Simulation summary

Within rev-vdW-DF2//r2SCAN+rVV10, the reaction [C5H14NSi]* + Ru(EtCp)2 → EtCp* + [C5H14NSi]Ru(EtCp)* (Ru(EtCp)2 = bis(ethylcyclopentadienyl)ruthenium) at a full inhibitor layer of (dimethylamino)trimethylsilane (bound by SiMe3(NMe2) → SiC5H14N* + ½ H2; 2.2 per nm²) on bare Ru(10-10) slab (0.92 nm² supercell) (remark: not checked against measurements; from a constrained structure, not a true saddle; its electronic state is in doubt; r2SCAN+rVV10's magnetism here may be an artefact) is found to have a transition-state energy (relative to the separated reactants) of 3.87 eV and an activation barrier (from the adsorbed state) of 4.84 eV.
Within rev-vdW-DF2//r2SCAN+rVV10, the reaction O-H* + HfCl4 → O-HfCl3* + HCl at a full inhibitor layer of 1,3-dimethylimidazol-2-ylidene (bound by IMe + H* → C5H9N2*; 0.8 per nm²) on amorphous HfO2 surface with an OH density of 6.7 nm⁻² (1.19 nm² supercell) (remark: not checked against measurements; from a constrained structure, not a true saddle; one patch of a glass that a learned potential made; the products lie above the transition state) is found to have a transition-state energy (relative to the separated reactants) of -1.48 eV and a shift of the transition-state energy by the inhibitor (inhibited less uninhibited surface, each at its best site) of -0.17 eV.
Within r2SCAN+rVV10, the reaction [C4H9S]* + Ru(EtCp)(NC4H4) → EtCp* + [C4H9S]Ru(NC4H4) (Ru(EtCp)(NC4H4) = (ethylcyclopentadienyl)(pyrrolyl)ruthenium) at a full inhibitor layer of butanethiol (bound by BuSH → C4H9S* + ½ H2; 6.1 per nm²), less one molecule per cell, on bare Cu(111) slab (1.48 nm² supercell) (remark: not checked against measurements; an inhibitor lifts off the surface, over an unknown barrier; an unconfirmed saddle; includes a rearrangement of the surface; the top may be a constrained point on the way into the layer) is found to have a transition-state energy (relative to the separated reactants) of 2.02 eV and an activation barrier (from the adsorbed state) of 2.64 eV.
Within r2SCAN+rVV10, the reaction [C8H20NSi]* + HfCl4 → Cl* + [C8H20NSi]HfCl3* at a full inhibitor layer of (tert-butyl)(dimethylamino)dimethylsilane (bound by SiMe2(tBu)(NMe2) → SiC8H20N* + ½ H2; 2.0 per nm²) on bare W(110) slab (1.48 nm² supercell) (remark: not checked against measurements; an unconfirmed saddle) is found to have a transition-state energy (relative to the separated reactants) of 0.52 eV and an activation barrier (from the adsorbed state) of 1.00 eV.
Within r2SCAN+rVV10, the reaction O-H* + WCl5 → O-WCl4* + HCl on TiN(111) ending in a complete oxygen layer at the would-be nitrogen sites, with every third O atom bonded to H (0.93 nm² supercell) (remark: this method missed its lab check on barriers; a lower path may exist; other bonds change too) is found to have a transition-state energy (relative to the separated reactants) of -0.45 eV.
The reaction [C10H22Si]H* + RuO4 → [C10H22Si]ORuO2(OH)* at a full inhibitor layer of (dimethylamino)dimethyl(octyl)silane (bound by SiMe2(nOct)(NMe2) + H* → SiC10H23* + C2H7N; 2.8 per nm²) on amorphous SiO2 surface with an OH density of 4.1 nm⁻² (1.45 nm² supercell) was studied in rev-vdW-DF2//r2SCAN+rVV10 (remark: not checked against measurements; one patch of a glass that a learned potential made; the reference layer relaxed to a lower form; the slab has a lower form), where its transition-state energy (relative to the separated reactants) equals 0.54 eV, its activation barrier (from the adsorbed state) equals 1.03 eV and its reaction energy (from the separated reactants to the adsorbed products) equals -0.95 eV.